Simulation summary

YCrF₆ [No. 148], under biaxial strain of -4.5% in the (0001) plane, other dimensions fixed by HSE06 hybrid DFT → mean NN distance 1.935 Å, minimum first-shell distance around Y 2.168 Å, maximum first-shell bond length around yttrium 2.168 Å
WRu₃Al₂ [No. 123], ε_biax = -2% in the (100) plane by r2SCAN meta-GGA → lattice parameter c 8.931 Å, theoretical density 11.04 g/cm³, mean NN distance 2.585 Å, minimum first-shell distance around Al 2.546 Å, maximum first-shell bond length around aluminum 3.083 Å, strain perpendicular to the (100) plane 2.240 %
Sr2H4Se3S [Cm] by r2SCAN+D3(BJ) → theoretical density 3.135 g/cm³, mean NN distance 1.748 Å, a-axis length 14.60 Å, lattice constant b 4.775 Å, lattice parameter c 8.258 Å, lattice angle β of the conventional cell 124.4 deg
HfZr3Pd8 [Immm] by r2SCAN meta-GGA → a-axis length 4.857 Å, lattice constant b 8.694 Å, lattice parameter c 9.709 Å, theoretical density 10.56 g/cm³, mean NN distance 2.800 Å
YIn2AlN4 [Cmmm], on the lattice of ScIn2AlN4 by HSE06 hybrid DFT → computed bandgap energy 1.99 eV
ScCu4Zn [F-43m] by HSE06 hybrid DFT → formation energy from the elements -0.22 eV per atom
Ca₂AuO₂I [No. 166] by DFT-LDA (remark: doubtful: it includes the strain energy of another functional's geometry) → formation energy from the elements -2.17 eV per atom
BeCdO₂ [No. 122] by r2SCAN meta-GGA → computed bandgap energy 1.91 eV
Ag₄S₅O [No. 5] by r2SCAN meta-GGA → mean separation ⟨d⟩ between oxygen and its 2 closest neighbors 2.022 Å, mean separation ⟨d⟩ between sulfur and its 2 closest neighbors 2.394 Å
Li₂TeI₆ [No. 162] by rVV10 → hole eff. mass (directional harmonic avg.) 0.974 m_e, Voigt–Reuss–Hill shear modulus 8.01 GPa, Hill-averaged Young's modulus 20.65 GPa, C11 35.60 GPa, C12 10.80 GPa
Ga₃PSb₂ [No. 156] by DFT-LDA → lowest optical phonon frequency at Γ (imaginary shown as negative) 41.64 cm^-1
Mn₂AlIn₃ [No. 69] by DFT (PBEsol) → magnetic moment per atom 0.63 μB/atom
ZrTiNSe [No. 160] by r2SCAN meta-GGA → ρ(300 K) 38.7 μΩ·cm
MgV2O6 [C2/m], -1.6% biaxial strain in the (001) plane by r2SCAN meta-GGA (remark: doubtful: this method may have relaxed the cell to another structure than the given one) → maximum first-shell bond length around oxygen 2.346 Å, strain perpendicular to the (001) plane 1.707 %
chalcostibite CuSbS₂, ε = +1% along [001], all other strain components zero by HSE06 hybrid DFT → computed bandgap energy 1.58 eV [lab value: unstrained CuSbS2 (Pnma): band gap = 1.5 eV]
Hg₂Zn₂SeTe₃ [No. 115] by MACE-MPA-0 (machine-learned potential) → formation energy from the elements -0.36 eV per atom
Ti₄ZrN₄ [No. 87], lattice fixed to that of Hf₄ZrN₄ by SevenNet-l3i5 (machine-learned potential) → lowest optical phonon frequency at Γ (imaginary shown as negative) 101.1 cm^-1
IrNiCu [No. 156], lattice fixed to that of CoNiCu by HSE06 hybrid DFT → DOS within ~0.2 eV of E_F 0.364 states/eV per atom, spin polarization ratio near the Fermi energy 6.36 %, maximum site-projected spin moment 1.028 μ_B
Be₄SO₃ [No. 38], ε_biax = -1% in the (001) plane by r2SCAN meta-GGA → V/N 8.8 Å3/atom
NiPdP [P-62m] by r2SCAN meta-GGA → theoretical density 8.395 g/cm³, mean NN distance 2.365 Å, a-axis length 6.305 Å, lattice parameter c 3.380 Å, average distance from the Ni site to its 11 nearest neighbors 2.658 Å
MgCu₄Al [No. 216] by DFT (PBEsol) (remark: without LO-TO splitting) → maximum zone-center phonon frequency (no LO-TO splitting) 353 cm^-1
MgCd₃Te₃Se [No. 6] by HSE06 hybrid DFT → computed bandgap energy 1.68 eV
In₂Al₃P₂Sb₃ [No. 160] by r2SCAN meta-GGA → V/N 27.9 Å3/atom
chalcopyrite-type CuPN₂, +1.5% strain applied along the [110] axis by r2SCAN meta-GGA → average strain perpendicular to the loading direction -0.393 %
Mo₃STe₅ [No. 156] by vdW-DF3-opt2 → formation energy from the elements -0.18 eV per atom
Sc5Co4Ni [P4/mmm], +1.6% uniaxial strain along [100] by DFT (PBEsol) → magnetic moment per atom 0.08 μB/atom
ZrHf₂W [No. 123], lattice fixed to that of ZrTi₂W by MS-PBEl → DOS within ~0.2 eV of E_F 1.272 states/eV per atom, avg. Fermi velocity v_F 4.463 10⁵ m/s
BaHfS₃ [No. 167] by vdW-DF-C09 → effective mass of electrons 0.29 m_e
CoSi₂ [No. 140] by HSE12 → DOS within ~0.4 eV of E_F 0.217 states/eV per atom, highest phonon frequency at q = 0 for the cell used in the calculation 451.9 cm^-1
YAgSSe [No. 166] by MACE-MPA-0 (machine-learned potential) → C44 22.95 GPa, Poisson's ratio from the Hill-averaged bulk and shear moduli 0.368, aggregate compressional wave velocity V_P 3.824 km/s, aggregate shear-wave velocity V_S 1.748 km/s, Debye characteristic temperature from elastic data 204.2 K
Cs₂SrMnI₅Br [No. 107] by MACE-MPA-0 (machine-learned potential) (remark: doubtful: the cell and its end members may not have kept one structure) → alloy formation enthalpy from the Fm3̄m parent compounds Cs₂SrMnBr₆ and Cs₂SrMnI₆ -0.063 meV atom⁻¹
Nb₂Pd [No. 69], ε_biax = -0.5% in the (100) plane by HSE12s → V/N 16.5 Å3/atom